First-principles data

1. Ag<sub>2</sub>Au<sub>6</sub>Ca<sub>3</sub>Sr in F222: r2SCAN density of states N(E) averaged over approximately E<sub>F</sub> ± 0.4 eV 0.333 states/eV per atom
2. SrNi2Ga9 in P6/mmm, Cd substituting for Ga (2-fold site), 1 in 18: HSE06 density of states N(E) averaged over approximately E<sub>F</sub> ± 0.4 eV 0.282 states/eV per atom
3. L12 PdCu3 in Pm-3m, Li substituting for Cu, 4.17% Li: rev-vdW-DF2 density of states N(E) averaged over approximately E<sub>F</sub> ± 0.4 eV 0.390 states/eV per atom
4. GaMnGe in P4/nmm, substitutional Zr impurity at the Mn site, sublattice concentration 1/8: PBEsol density of states N(E) averaged over approximately E<sub>F</sub> ± 0.4 eV 0.500 states/eV per atom, spin polarization near E<sub>F</sub> -2.41 %, total magnetization of the cell 14.74 μ_B, maximum local spin moment 2.296 μ_B
5. Al<sub>8</sub>PtNi<sub>3</sub>Ru<sub>4</sub> in I4/mmm: r2SCAN-L density of states N(E) averaged over approximately E<sub>F</sub> ± 0.4 eV 0.251 states/eV per atom
6. Cr<sub>3</sub>Si<sub>4</sub> in I4/mmm, substitutional Al impurity at the Si site (next to 6 Cr and 4 Si), sublattice concentration 1/20: HSE06 density of states N(E) averaged over approximately E<sub>F</sub> ± 0.4 eV 0.207 states/eV per atom
7. Ti<sub>2</sub>PS<sub>2</sub> in R-3m, substitutional Hf impurity at the Ti site, sublattice concentration 1/14: rVV10 density of states N(E) averaged over approximately E<sub>F</sub> ± 0.4 eV 0.486 states/eV per atom
8. Cu<sub>2</sub>Mg in P6<sub>3</sub>/mmc, substitutional Mn impurity at the Mg site, sublattice concentration 1/12: PBEsol density of states N(E) averaged over approximately E<sub>F</sub> ± 0.4 eV 0.401 states/eV per atom, spin polarization near E<sub>F</sub> -7.88 %, total magnetization of the cell 4.293 μ_B, maximum local spin moment 3.954 μ_B
9. AuPd<sub>7</sub> in Fm-3m, substitutional Pt impurity at the Pd site (next to 2 Au and 10 Pd), sublattice concentration 1/28: HSE12s density of states N(E) averaged over approximately E<sub>F</sub> ± 0.4 eV 1.122 states/eV per atom
10. PtFeTi<sub>2</sub> in P4/mmm, substitutional Ta impurity at the Ti site, sublattice concentration 1/16: HSE06 density of states N(E) averaged over approximately E<sub>F</sub> ± 0.4 eV 0.507 states/eV per atom
11. Al<sub>3</sub>Cu<sub>2</sub>Ba in P6/mmm, substitutional Ni impurity at the Cu site, sublattice concentration 1/12: SG4 density of states N(E) averaged over approximately E<sub>F</sub> ± 0.4 eV 0.398 states/eV per atom
12. CsCl-type AlPd, substitutional Cd impurity at the Al site, sublattice concentration 1/16: r2SCAN+rVV10 density of states N(E) averaged over approximately E<sub>F</sub> ± 0.4 eV 0.316 states/eV per atom
13. Ti4O5 in I4/m, Cd substituting for Ti, 6.25% Cd: OFR2 density of states N(E) averaged over approximately E<sub>F</sub> ± 0.4 eV 0.405 states/eV per atom
14. HfLa<sub>3</sub>Sb<sub>5</sub> in P6<sub>3</sub>/mcm, substitutional Zr impurity at the La site, sublattice concentration 1/12: mTASK (remark: doubtful: the average over energy may be far from the value at the Fermi level itself, and can even change the other way) density of states N(E) averaged over approximately E<sub>F</sub> ± 0.4 eV 0.246 states/eV per atom
15. NbWTi2C4 in R-3m: AM05 density of states N(E) averaged over approximately E<sub>F</sub> ± 0.4 eV 0.345 states/eV per atom
16. YLaSbO<sub>2</sub> in I4mm, substitutional C impurity at the O site, sublattice concentration 1/10: HSE06 density of states N(E) averaged over approximately E<sub>F</sub> ± 0.4 eV 0.235 states/eV per atom
17. AgCoMo<sub>6</sub> in Pm-3: PBEsol density of states N(E) averaged over approximately E<sub>F</sub> ± 0.4 eV 1.032 states/eV per atom, spin polarization near E<sub>F</sub> -11.43 %, maximum local spin moment 0.847 μ_B
18. Hf2NbAl in P4/mmm, neutral Nb vacancy, 32-atom cell: PBEsol density of states N(E) averaged over approximately E<sub>F</sub> ± 0.4 eV 0.941 states/eV per atom
19. Hf3Ir2Au3 in P-62m, neutral Hf-on-Ir antisite, 24-atom cell: vdW-DF2 (remark: doubtful) density of states N(E) averaged over approximately E<sub>F</sub> ± 0.4 eV 0.612 states/eV per atom
20. Al<sub>2</sub>CuMo<sub>5</sub> in P-4m2, neutral missing Al atom, 32-atom supercell: HISS density of states N(E) averaged over approximately E<sub>F</sub> ± 0.4 eV 0.416 states/eV per atom
21. Au<sub>2</sub>Nb<sub>3</sub> in I4/mmm, substitutional Li impurity at the Au site, sublattice concentration 1/10: r2SCAN density of states N(E) averaged over approximately E<sub>F</sub> ± 0.4 eV 0.615 states/eV per atom
22. famatinite-type Cu<sub>3</sub>AsSe<sub>4</sub>, substitutional S impurity at the Se site, sublattice concentration 1/16: optB88-vdW density of states N(E) averaged over approximately E<sub>F</sub> ± 0.4 eV 0.399 states/eV per atom
23. ZnTi<sub>3</sub>CN in P-3m1, neutral missing N atom, 48-atom supercell: r2SCAN density of states N(E) averaged over approximately E<sub>F</sub> ± 0.4 eV 0.473 states/eV per atom
24. Ir<sub>4</sub>NbY<sub>2</sub>Si<sub>3</sub> in P-4m2, substitutional Ga impurity at the Si site (5-fold site), sublattice concentration 1/12: PBEsol density of states N(E) averaged over approximately E<sub>F</sub> ± 0.4 eV 0.561 states/eV per atom